Formula & Case & Functional & Remark & Result \\
\hline
bare (111) face of copper & reaction Ru(tmm)(CO)3 → Ru(CO)3* + tmm* (Ru(tmm)(CO)3 = tricarbonyl(trimethylenemethane)ruthenium) at a full inhibitor layer of benzenethiol (bound by PhSH → C6H5S* + ½ H2; 5.4 per nm²), less one molecule per cell,, 1.48 nm² supercell & optB88-vdW//r2SCAN+rVV10 & not checked against measurements; a lower path may exist; includes a rearrangement of the surface; the inhibitors move aside, over an unknown barrier; the top may be a constrained point on the way into the layer & transition-state energy referenced to the reactants at infinite separation 3.94 eV; transition-state energy difference between the inhibited and uninhibited surfaces (inhibited − uninhibited, each at its best site) 4.04 eV \\
bare (110) face of tungsten & reaction Hf(OiPr)4 → C12H27HfO4* + H* (by C-H scission; Hf(OiPr)4 = tetraisopropoxohafnium) at a full inhibitor layer of butanethiol (bound by BuSH → C4H9* + S* + ½ H2; 2.7 per nm²), less one molecule per cell,, 1.48 nm² supercell & optB88-vdW//r2SCAN+rVV10 & not checked against measurements; a higher saddle may lie on the way; an unconfirmed saddle; the inhibitors move aside, over an unknown barrier & transition-state energy referenced to the reactants at infinite separation -0.94 eV; reaction barrier from the adsorbed state 1.26 eV; transition-state energy difference between the inhibited and uninhibited surfaces (inhibited − uninhibited, each at its best site) 1.92 eV \\